Calculated properties

Formula	Symmetry	Theory	Result
Sc4Te3	R-3m	r2SCAN+rVV10	density ρ 5.186 g/cm³; mean distance to the closest neighbouring atom 2.903 Å; a 3.974 Å; c-axis length 39.51 Å; Te-site bond length averaged over the 6 nearest neighbours 2.912 Å
triclinic strontium hafnium selenide (SrHfSe₃)	No. 2	DFT-HSE06	density ρ 5.832 g/cm³; mean distance to the closest neighbouring atom 2.754 Å; a 6.536 Å; cell parameter along the b axis 7.076 Å; c-axis length 7.184 Å; Sr-site bond length averaged over the 9 nearest neighbours 3.487 Å
triclinic AsIn₂PSe₆Te₂	No. 1	DFT-PBEsol	density ρ 5.046 g/cm³; mean distance to the closest neighbouring atom 2.407 Å; a 6.486 Å; cell parameter along the b axis 6.792 Å; c-axis length 8.144 Å; In-site bond length averaged over the 4 nearest neighbours 2.675 Å
ScSi2	Cmcm	DFT-r2SCAN	density ρ 3.327 g/cm³; mean distance to the closest neighbouring atom 2.571 Å; a 3.740 Å; c-axis length 3.669 Å; Sc-site bond length averaged over the 10 nearest neighbours 2.818 Å